DFT results

## Ni12MgSi3 in P4/mmm
r²SCAN results
DOS near EF (about ±0.4 eV): 0.603 states/eV per atom
spin polarization near EF: -35.98 %
maximum local spin moment: 0.461 Bohr magnetons

## VNbFe4 in F-43m, on the lattice of VReFe4
SevenNet-0 (machine-learned potential) results
GH: 93.16 GPa
Young's modulus (Voigt–Reuss–Hill average): 260.9 GPa
stiffness matrix element C11: 555.4 GPa
stiffness matrix element C12: 375.0 GPa
stiffness matrix element C44: 95.17 GPa
Poisson's ratio (Hill): 0.400

## Ca4TiRuO8 in Cmmm
r²SCAN-L results
net magnetization: 0.14 μB per atom

## C7H11NO5 in P-1, +1% uniaxial strain parallel to [010]
RS-DDH results
calculated lowest direct bandgap: 5.606 eV

## ordered Hf0.25Ti0.75Se2 in C2/m, under an applied pressure of 1 GPa
revTPSS results
DOS near EF (about ±0.4 eV): 0.260 states/eV per atom

## ordered Mg3Pd4Sb0.5As0.5 in P2/m
r²SCAN results
min. As–1NN distance: 2.691 Å
longest As bond length in the first coordination shell: 2.729 Å

## ordered Sn0.25Si0.75Se2 in C2
r²SCAN results
V/N: 28.1 A^3/atom

## Ti2Co3Al2 in R3m
r²SCAN results
remark: doubtful: two programs disagree under PBEsol
net magnetization: 0.56 μB per atom